Simulation summary

Substitutional vanadium on the niobium site in trigonal niobium monosulfide (P3m1) (on 1 of 18 sublattice sites) was studied in DFT-PBEsol, where its density of states within about 0.4 eV of the Fermi level equals 0.592 states/eV per atom.

S substituting for F (2-fold site) in PdAgF4 (C2/c) (1 in 16) was studied in r2SCAN+rVV10, where its density of states within about 0.4 eV of the Fermi level equals 0.413 states/eV per atom.

Within rev-vdW-DF2, TaB2 (P-3m1) is found to have a density of states within about 0.4 eV of the Fermi level of 0.339 states/eV per atom.

Within hybrid DFT (HSE06), Zn_In in trigonal TiVInC (P3̄m1) (on 1 of 8 sublattice sites) is found to have a density of states within about 0.4 eV of the Fermi level of 0.386 states/eV per atom.

hexagonal Sr₃MnN₃ (P6₃/m) was studied in vdW-DF, where its density of states within about 0.4 eV of the Fermi level equals 0.446 states/eV per atom, its spin polarisation near the Fermi level equals 60.31 % and its largest spin moment on one atom equals 0.990 μB.

Within DFT (r2SCAN), neutral Ti_Al in rhombohedral Ti₂TaRu₄Al (R3m) (supercell of 32 atoms) is found to have a density of states within about 0.4 eV of the Fermi level of 0.207 states/eV per atom.

Within HSEsol, Br_O (site 5 of 5) in monoclinic barium iridate (C2/c) (on 1 of 18 sublattice sites) is found to have a density of states within about 0.4 eV of the Fermi level of 0.367 states/eV per atom.

hexagonal TiTaAlC (P6̄m2) was studied in SG4, where its density of states within about 0.4 eV of the Fermi level equals 0.340 states/eV per atom.

Within HISS, neutral V_Mg (4-fold site) in tetragonal SrMg₂Sn₂ (P4/nmm) (supercell of 30 atoms) is found to have a density of states within about 0.4 eV of the Fermi level of 0.253 states/eV per atom.

monoclinic Gd₂CuPtAl₈Ge₄ (C2/m) was studied in DFT (r2SCAN), where its density of states within about 0.4 eV of the Fermi level equals 0.179 states/eV per atom, its spin polarisation near the Fermi level equals 10.47 %, its largest spin moment on one atom equals 7.108 μB and its energy of mixing from GdPtAl4Ge2 and GdCuAl4Ge2 in the R-3m structure equals -3.650 meV/atom.

La_Y (next to 6 Se) in cubic Y₄Se₃S (Pm3̄m) (on 1 of 16 sublattice sites) was studied in DFT-PBEsol (remark: doubtful: the average over energy may be far from the value at the Fermi level itself, and can even change the other way), where its density of states within about 0.4 eV of the Fermi level equals 0.492 states/eV per atom.

Within HSE12, neutral Rh_Ti in cubic TiRh₇ (Fm3̄m) (supercell of 32 atoms) is found to have a density of states within about 0.4 eV of the Fermi level of 0.703 states/eV per atom.

Within hybrid DFT (HSE06), B_C (next to 3 Ta and 3 Zr) in trigonal Zr₂TaC₂N (P3m1) (on 1 of 8 sublattice sites) is found to have a density of states within about 0.4 eV of the Fermi level of 0.210 states/eV per atom.

Within DFT-PBEsol, neutral Al_Cu in tetragonal Rh₅CuAl₄ (P4/mmm) (supercell of 40 atoms) is found to have a density of states within about 0.4 eV of the Fermi level of 0.298 states/eV per atom.

Neutral antisite vanadium on the zinc sublattice in tetragonal VZn₂Ga (P4/mmm) (supercell of 32 atoms) was studied in r2SCAN+SOC, where its density of states within about 0.4 eV of the Fermi level equals 0.372 states/eV per atom.

Pt_Au in tetragonal Zr₂AuAg (I4/mmm) (on 1 of 8 sublattice sites) was studied in SG4, where its density of states within about 0.4 eV of the Fermi level equals 0.938 states/eV per atom.